First-principles data

With r²SCAN, we obtain for the (10-12) surface of BaSnGe3O9 (P-6c2) (ending in O over 2 O and, on the other side, ending in O over Ge) a mean surface excess energy per unit area of 1.28 J m-2 and a mean tensile surface stress averaged over in-plane directions of 0.3 N/m. With r²SCAN, we obtain for the (10-10) surface of ScCuSi (P-62m) (ending in Cu over Si and, on the other side, ending in ScCuSi over Cu) a mean surface excess energy per unit area of 1.90 J m-2 and a mean tensile surface stress averaged over in-plane directions of 0.8 N/m. Calculations on tetragonal Ir5Sn7(101) surface (I4mm) (top layer 2 Sn, then Ir) with r²SCAN yield a mean surface excess energy per unit area of 1.27 J m-2 and a mean tensile surface stress averaged over in-plane directions of 0.1 N/m. With r²SCAN, we obtain for orthorhombic Mo2Ir3B5(011) surface (Imm2) (top layer B, then Ir, B and B and, on the other side, top layer Mo, then B, Ir, B, Mo and Ir) a mean surface excess energy per unit area of 3.16 J m-2 and a mean tensile surface stress averaged over in-plane directions of 1.0 N/m. Calculations on tetragonal Mn2FeAl3(100) surface (P4/mmm) (top layer Mn2Fe, then 3 Al and, on the other side, top layer 3 Al, then Mn2Fe) with r²SCAN yield a mean surface excess energy per unit area of 2.00 J m-2 and a mean tensile surface stress averaged over in-plane directions of 0.8 N/m. With r²SCAN, we obtain for the (10-11) surface of Ti5C4N (R-3m) (ending in half a plane of Ti over N and, on the other side, ending in half a plane of Ti over C, Ti, C, Ti, C, Ti and C) a mean surface excess energy per unit area of 3.76 J m-2 and a mean tensile surface stress averaged over in-plane directions of -0.6 N/m. With r²SCAN, we obtain for tetragonal CoNi5(001) surface (P4/mmm) (top layer Ni, then Ni, Ni, Ni and Co and, on the other side, top layer Ni, then Co) a mean surface excess energy per unit area of 2.53 J m-2 and a mean tensile surface stress averaged over in-plane directions of 1.5 N/m. Calculations on the (100) surface of Y6P2Se3S (C2/m) (ending in YPSe over Y and, on the other side, ending in Y over SeS) with r²SCAN yield a mean surface excess energy per unit area of 0.69 J m-2 and a mean tensile surface stress averaged over in-plane directions of 1.5 N/m. Calculations on the (001) surface of Sb17S27 (P1) (ending in 2.5 S (out of 3 S) over 3 Sb and, on the other side, ending in 0.5 S (out of 3 S) over Sb) with r²SCAN+rVV10 yield a mean surface excess energy per unit area of 0.29 J m-2 and a mean tensile surface stress averaged over in-plane directions of 0.1 N/m. Calculations on the (10-11) surface of K2SrNb6Cl18 (R-3) (ending in Cl over Sr and, on the other side, ending in Cl over 2 Cl) with r²SCAN yield a mean surface excess energy per unit area of 0.23 J m-2 and a mean tensile surface stress averaged over in-plane directions of 0.0 N/m. With r²SCAN, we obtain for monoclinic Mg5Al7O16(010) surface (P2/m) (top layer Mg2Al2O4, then 2 O and, on the other side, top layer 2 O, then 2 Al) a mean surface excess energy per unit area of 1.90 J m-2 and a mean tensile surface stress averaged over in-plane directions of -1.0 N/m. With r²SCAN+rVV10, we obtain for orthorhombic Ba3Ag4Bi4(001) surface (Immm) (top layer BaBi2, then Ba and, on the other side, top layer Ba, then 2 Ag) a mean surface excess energy per unit area of 0.80 J m-2 and a mean tensile surface stress averaged over in-plane directions of 0.3 N/m. Calculations on trigonal LuCuS2(20-21) surface (P3m1) (top layer S, then Lu and, on the other side, top layer S, then Cu) with r²SCAN yield a mean surface excess energy per unit area of 0.65 J m-2 and a mean tensile surface stress averaged over in-plane directions of 0.2 N/m. With r²SCAN, we obtain for tetragonal BaTa4O6(100) surface (P4/mmm) (top layer BaTaO3, then Ta3O3 and, on the other side, top layer Ta3O3, then BaTaO3) a mean surface excess energy per unit area of 1.55 J m-2 and a mean tensile surface stress averaged over in-plane directions of 3.1 N/m. Calculations on rhombohedral Mg13Ir3(10-11) surface (R-3c) (top layer half a plane of Mg, then Mg, Ir, 3 Mg, Ir, Mg, 2 Mg, Mg, Mg2Ir, Mg and 2 Mg and, on the other side, top layer half a plane of Mg, then Mg, Mg2Ir, Mg, 2 Mg, Mg, Ir, 3 Mg, Ir, Mg and 2 Mg) with r²SCAN yield a mean surface excess energy per unit area of 1.09 J m-2 and a mean tensile surface stress averaged over in-plane directions of 0.8 N/m. Calculations on the (001) surface of Bi4Sb3Te (Pm) (ending in Bi over SbTe and, on the other side, ending in Bi over 2 Sb) with r²SCAN+rVV10 yield a mean surface excess energy per unit area of 0.54 J m-2 and a mean tensile surface stress averaged over in-plane directions of 0.5 N/m.